Computed values

2H-MoS2, V_Mo–Cl_S complex by HSE (remark: Cl_S–v_Mo(-3) may not be converged; v_Mo(-3) may not be converged) → binding energy (positive if they attract) (Cl_S(0) + v_Mo(-3) → Cl_S–v_Mo(-3)) 2.14 eV
beta-Ga2O3 (C2/m, monoclinic), Zr_Ga–Fe_Ga complex by PBE0 → binding energy (positive if they attract) (Fe_Ga(0) + Zr_Ga(+1) → Fe_Ga–Zr_Ga(+1)) 0.05 eV, binding energy (positive if they attract) (Fe_Ga(-1) + Zr_Ga(+1) → Fe_Ga–Zr_Ga(0)) 0.64 eV
alpha-Al2O3 (R-3c), Si on Al's site next to Zn on Al's site by r²SCAN (remark: some electrons of Si_Al–Zn_Al(-4) may be the host's own; Si_Al–Zn_Al(-4) may not be converged; some electrons of Si_Al(-3) may be the host's own) → binding energy (positive if they attract) (Si_Al(-3) + Zn_Al(-1) → Si_Al–Zn_Al(-4)) -0.60 eV
wurtzite GaN, O_N–Li_Ga complex by HSE → binding energy (positive if they attract) (Li_Ga(0) + O_N(+1) → Li_Ga–O_N(+1)) 0.85 eV, binding energy (positive if they attract) (Li_Ga(-1) + O_N(+1) → Li_Ga–O_N(0)) 1.28 eV, binding energy (positive if they attract) (Li_Ga(-2) + O_N(+1) → Li_Ga–O_N(-1)) 1.73 eV
HfO2 (Pca21), Sc on Hf's site next to Sc on Hf's site by HSE (remark: the host may rearrange around Sc_Hf–Sc_Hf(+1); the host may rearrange around Sc_Hf(+1)) → binding energy (positive if they attract) (Sc_Hf(0) + Sc_Hf(+1) → Sc_Hf–Sc_Hf(+1)) 1.07 eV
cubic InP (F-43m, cubic), V_In–C_P complex by HSE (remark: C_P–v_In(+1) can rearrange into a lower defect; C_P–v_In can rearrange into a lower defect; v_In(0) can rearrange into a lower defect; the host may rearrange around v_In(0); v_In can rearrange into a lower defect) → binding energy (positive if they attract) (C_P(-1) + v_In(0) + 2 h⁺ → C_P–v_In(+1)) 2.43 eV
A-type La2O3, V_La–Y_La complex by PBE0 → binding energy (positive if they attract) (Y_La(0) + v_La(-3) → Y_La–v_La(-3)) 0.04 eV
ZrSiO4 (I41/amd), Al on Si's site next to La on Zr's site by PBE0 → binding energy (positive if they attract) (Al_Si(0) + La_Zr(-1) → Al_Si–La_Zr(-1)) 0.04 eV, binding energy (positive if they attract) (Al_Si(-1) + La_Zr(-1) → Al_Si–La_Zr(-2)) -0.43 eV
wurtzite AlN (P63mc), Y on Al's site next to interstitial N by PBE0 → binding energy (positive if they attract) (Y_Al(+1) + N_i(+2) → Y_Al–N_i(+3)) 0.30 eV, binding energy (positive if they attract) (Y_Al(0) + N_i(+2) → Y_Al–N_i(+2)) 0.19 eV, binding energy (positive if they attract) (Y_Al(0) + N_i(+1) → Y_Al–N_i(+1)) 0.06 eV, binding energy (positive if they attract) (Y_Al(0) + N_i(0) → Y_Al–N_i(0)) 0.46 eV, binding energy (positive if they attract) (Y_Al(0) + N_i(-1) → Y_Al–N_i(-1)) 0.55 eV, binding energy (positive if they attract) (Y_Al(0) + N_i(-3) → Y_Al–N_i(-3)) 0.92 eV
monoclinic ZrO2 (P21/c, monoclinic), Si_Zr–Al_Zr complex by HSE (remark: the host may rearrange around Al_Zr–Si_Zr(+2); the host may rearrange around Al_Zr(+1)) → binding energy (positive if they attract) (Fermi level at the host's own trapped hole's level) 0.75 eV
low quartz (SiO2), V_O–B_Si complex by r²SCAN → binding energy (positive if they attract) (B_Si(-1) + v_O(+2) → B_Si–v_O(+1)) 4.78 eV, binding energy (positive if they attract) (B_Si(0) + v_O(0) → B_Si–v_O(0)) 3.16 eV, binding energy (positive if they attract) (B_Si(-1) + v_O(0) → B_Si–v_O(-1)) -0.14 eV
cubic Sc2O3 (Ia-3, cubic), V_Sc–F_O complex by PBE0 (remark: the host may rearrange around F_O–v_Sc(+2); the host may rearrange around v_Sc(+1)) → binding energy (positive if they attract) (F_O(+1) + v_Sc(+1) → F_O–v_Sc(+2)) 0.61 eV
InGaZnO4 (P2/m), Al on Ga's site next to interstitial F, an ordered alloy by PBE0 (remark: Al_Ga–F_i(+1) can rearrange into a lower defect; Al_Ga–F_i can rearrange into a lower defect; F_i(+1) can rearrange into a lower defect; F_i can rearrange into a lower defect) → binding energy (positive if they attract) (Al_Ga(0) + F_i(+1) → Al_Ga–F_i(+1)) 0.21 eV
β-Si3N4 (P63/m, hexagonal), Ge_Si–C_N complex by HSE (remark: some electrons of C_N–Ge_Si(-3) may be the host's own) → binding energy (positive if they attract) (Fermi level at the conduction band's bottom) -1.01 eV
c-In2O3, Ge_In–F_O complex by HSE → binding energy (positive if they attract) (F_O(+1) + Ge_In(+1) → F_O–Ge_In(+2)) -0.23 eV
rutile (TiO2), Mg_Ti–F_O complex by HSE (remark: sensitive to the host's soft mode) → binding energy (positive if they attract) (F_O(+1) + Mg_Ti(-2) → F_O–Mg_Ti(-1)) 0.24 eV
cubic Y2O3, V_O–Ge_Y complex by HSE (remark: some electrons of Ge_Y(-3) may be the host's own) → binding energy (positive if they attract) (Fermi level at the conduction band's bottom) 1.61 eV
diamond cubic Si (Fd-3m, cubic), Cr_i–B_Si complex by r²SCAN → binding energy (positive if they attract) (B_Si(-1) + Cr_i(+1) → B_Si–Cr_i(0)) 0.55 eV
wurtzite BeO (P63mc), vacancy of O next to interstitial H by r²SCAN → binding energy (positive if they attract) (v_O(+2) + H_i(+1) → v_O–H_i(+3)) -1.14 eV, binding energy (positive if they attract) (v_O(0) + H_i(-1) → v_O–H_i(-1)) 0.77 eV, binding energy (positive if they attract) (v_O(-2) + H_i(-1) → v_O–H_i(-3)) 0.78 eV
h-BN, Mg_B–C_N complex by PBE0 → binding energy (positive if they attract) (C_N(0) + Mg_B(+1) → C_N–Mg_B(+1)) 0.87 eV, binding energy (positive if they attract) (C_N(0) + Mg_B(0) → C_N–Mg_B(0)) 1.07 eV
4H-SiC, P_Si–B_C complex by HSE → binding energy (positive if they attract) (B_C(0) + P_Si(+1) → B_C–P_Si(+1)) 0.73 eV, binding energy (positive if they attract) (B_C(-1) + P_Si(+1) → B_C–P_Si(0)) 1.21 eV
α-CaF2, H_i–V_F complex by PBE0 → binding energy (positive if they attract) (v_F(+1) + H_i(+1) → v_F–H_i(+2)) -0.24 eV
MgO (Fm-3m, cubic), V_Mg–Na_Mg complex by r²SCAN → binding energy (positive if they attract) (Na_Mg(-1) + v_Mg(+1) → Na_Mg–v_Mg(0)) 0.41 eV, binding energy (positive if they attract) (Na_Mg(-1) + v_Mg(0) → Na_Mg–v_Mg(-1)) 0.10 eV, binding energy (positive if they attract) (Na_Mg(-1) + v_Mg(-1) → Na_Mg–v_Mg(-2)) -0.32 eV, binding energy (positive if they attract) (Na_Mg(-1) + v_Mg(-2) → Na_Mg–v_Mg(-3)) -0.90 eV
rutile GeO2 (P42/mnm), F on O's site next to a vacancy of Ge by HSE (remark: F_O–v_Ge can rearrange into a lower defect; v_Ge(-4) may not be converged; v_Ge can rearrange into a lower defect) → binding energy (positive if they attract) (Fermi level at the conduction band's bottom) 2.70 eV
wurtzite ZnO (P63mc, hexagonal), N_O–F_O complex by HSE → binding energy (positive if they attract) (Fermi level at mid-gap) 0.43 eV, binding energy (positive if they attract) (Fermi level at the conduction band's bottom) 0.55 eV, binding energy (positive if they attract) (between neutral defects) 1.69 eV
HfSiO4 (I41/amd), B on Si's site next to P on Si's site by HSE → binding energy (positive if they attract) (Fermi level at the valence band's top) -0.23 eV, binding energy (positive if they attract) (Fermi level at mid-gap) 0.27 eV, binding energy (positive if they attract) (between neutral defects) 5.79 eV
HfZrO4 (Pc, monoclinic), Y_Zr–W_Hf complex, ordered arrangement of the alloy atoms by r²SCAN (remark: some electrons of W_Hf–Y_Zr(-4) may be the host's own; some electrons of W_Hf(-3) may be the host's own) → binding energy (positive if they attract) (W_Hf(-3) + Y_Zr(-1) → W_Hf–Y_Zr(-4)) -0.32 eV
diamond-cubic Ge, B_Ge–Al_Ge complex by HSE → binding energy (positive if they attract) (Al_Ge(-1) + B_Ge(-1) → Al_Ge–B_Ge(-2)) -0.23 eV
CuAu-I ordered InGaAs2, V_As–Zn_Ga complex, ordered arrangement of the alloy atoms by HSE → binding energy (positive if they attract) (Fermi level at the valence band's top) 0.75 eV, binding energy (positive if they attract) (Fermi level at mid-gap) 0.67 eV, binding energy (positive if they attract) (Fermi level at the conduction band's bottom) 0.67 eV, binding energy (positive if they attract) (between neutral defects) 1.30 eV
sinoite (Si2N2O), B_Si–B_Si complex by PBE0 → binding energy (positive if they attract) (B_Si(-1) + B_Si(0) → B_Si–B_Si(-1)) 0.58 eV, binding energy (positive if they attract) (B_Si(-1) + B_Si(-1) → B_Si–B_Si(-2)) -0.87 eV